DFT results

| crystal | symmetry | method | result | lab value |
|---|---|---|---|---|
| CrB-type YSi | Cmcm | DFT-r2SCAN | crystal density 4.47 g cm⁻³; energy above the convex hull of competing phases -77 meV atom⁻¹; cohesive energy per atom 5.30 eV per atom; electronic density of states at the Fermi level N(EF) 0.47 per eV per atom | density 4.53 g/cm³ (X-ray) |
| Ca2NiGe2 | C2/m | DFT-r2SCAN | crystal density 4.57 g cm⁻³; energy above the convex hull of competing phases 17 meV atom⁻¹; cohesive energy per atom 3.95 eV per atom; electronic density of states at the Fermi level N(EF) 0.44 per eV per atom | - |
| CoRh | P4/mmm | DFT-r2SCAN | crystal density 10.55 g cm⁻³; energy above the convex hull of competing phases 48 meV atom⁻¹; cohesive energy per atom 5.06 eV per atom; electronic density of states at the Fermi level N(EF) 0.80 per eV per atom | - |
| FeC2O4·2H2O | C2/c | DFT-r2SCAN | crystal density 2.37 g cm⁻³; energy above the convex hull of competing phases 47 meV atom⁻¹; cohesive energy per atom 4.71 eV per atom | - |
| Cs3Mg2H7 | P21/m | DFT-r2SCAN | crystal density 3.32 g cm⁻³; energy above the convex hull of competing phases 5 meV atom⁻¹; cohesive energy per atom 2.15 eV per atom | - |
| Sr2Mn2O5 | Pbam | r2SCAN+U | crystal density 5.35 g cm⁻³; energy above the convex hull of competing phases -20 meV atom⁻¹ | - |
| LaCo2Ge2 | I4/mmm | DFT-r2SCAN | crystal density 7.69 g cm⁻³; energy above the convex hull of competing phases -13 meV atom⁻¹; cohesive energy per atom 4.75 eV per atom; electronic density of states at the Fermi level N(EF) 0.64 per eV per atom | - |
| hexagonal MnNiGa | P63/mmc | DFT-r2SCAN | crystal density 7.84 g cm⁻³; energy above the convex hull of competing phases -29 meV atom⁻¹; cohesive energy per atom 3.93 eV per atom; electronic density of states at the Fermi level N(EF) 0.39 per eV per atom | - |
| Ba5As2O2 | Ima2 | r2SCAN+rVV10 | crystal density 5.05 g cm⁻³; energy above the convex hull of competing phases 21 meV atom⁻¹; cohesive energy per atom 4.56 eV per atom | - |
| Zr2Mo2C3 | R-3m | DFT-r2SCAN | crystal density 7.64 g cm⁻³; energy above the convex hull of competing phases 73 meV atom⁻¹; cohesive energy per atom 7.05 eV per atom; electronic density of states at the Fermi level N(EF) 0.44 per eV per atom | - |
| Ti3SnO8 | P2 | r2SCAN+U+rVV10 | crystal density 5.09 g cm⁻³; energy above the convex hull of competing phases 15 meV atom⁻¹ | - |
| ordered Ge0.125Si0.875 | P1 | DFT-r2SCAN | crystal density 2.73 g cm⁻³; energy above the convex hull of competing phases 3 meV atom⁻¹; cohesive energy per atom 4.57 eV per atom | - |